DFT results

Calculations on a surface Si atom (bonded to 3 O, and to S of the adsorbate; 1.7 Å below the adsorbate-free surface's top heavy atom) beside the adsorbed product of the step OH* + EtSH → SEt* + H2O on amorphous SiO2 with 4.1 OH per nm² (coverage 0.69 per nm²) with PBEsol ΔSCF on r2SCAN+rVV10 geometries (remark: its lab check passed, but had no case like this; one small patch, and a learned potential made the glass; the surface is metastable, as it has a lower form; the product may have lower forms) yield a Si 2p3/2 core-electron binding energy (CEBE) from the adsorbate-free substrate's vacuum level on a scale anchored to one measured line of 108.15 eV and a ΔBE(Si 2p3/2) vs. the substrate peak of -0.44 eV. With PBEsol ΔSCF on r2SCAN+rVV10 geometries, we obtain for a surface Si atom (bonded to H and 3 Si; 0.9 Å below the adsorbate-free surface's top heavy atom) beside intact adsorbed RuO4 on Si(111) surface with each outermost Si atom capped by one H atom (at a coverage of 0.87/nm²) (remark: its lab check passed, but had no case like this; at best metastable, as a reacted form is lower; a bond of the surface opens) a Si 2p3/2 core-electron binding energy (CEBE) from the adsorbate-free substrate's vacuum level on a scale anchored to one measured line of 104.27 eV and a ΔBE(Si 2p3/2) vs. the substrate peak of 0.14 eV.